Simulation summary

| Crystal | Case | Theory | Remark | Result |
|---|---|---|---|---|
| an O vacancy with added N near the interface of amorphous Al2O3 on β-Ga2O3(-201) | 1.1 Å into the amorphous Al2O3 from interface 1 | HSE06 hybrid DFT | one site in one model; not checked against measurements | binding energy (positive if bound) relative to a free N atom (charge +1 before and after) 5.02 eV; binding energy (positive if bound) relative to a free N atom (charge 0 before and after) 6.53 eV; binding energy (positive if bound) relative to a free N atom (Fermi level at the CBM of β-Ga2O3) 7.66 eV |
| nitrogen-decorated oxygen vacancy close to the a-Al$_{2}$O$_{3}$/bixbyite-In$_{2}$O$_{3}$(001) interface | depth into In$_{2}$O$_{3}$ (bixbyite) from interface 1: 2.4 Å | HSE06 hybrid DFT | one site in one model; the passivant doesn't stay bonded at the defect; includes a wider rearrangement of the stack; an unsure charge correction; not checked against measurements | binding energy (positive if bound) relative to a free N atom (Fermi level at the VBM of bixbyite In2O3) 6.65 eV |
| an O vacancy with added N near the interface of amorphous Al2O3 on amorphous InGa3Zn2O8 | 2.6 Å into the amorphous InGa3Zn2O8 from interface 1 | HISS | one site in one model; includes a wider rearrangement of the stack; a lower structure may be missing; its depth differs with its charge; not checked against measurements | binding energy (positive if bound) relative to a free N atom (charge +2 before and after) 2.64 eV; binding energy (positive if bound) relative to a free N atom (Fermi level at the VBM of amorphous InGa3Zn2O8) 2.64 eV |
| V_O with added N near the a-HfO$_{2}$/a-SiO$_{2}$ interface | at a depth of 5.5 Å in amorphous HfO$_{2}$ from interface 1 | HISS | one site in one model; a lower structure may be missing; the passivant doesn't stay bonded at the defect; includes a wider rearrangement of the stack; an unsure charge correction; not checked against measurements | binding energy (positive if bound) relative to a free N atom (Fermi level at the VBM of amorphous HfO2) 9.72 eV |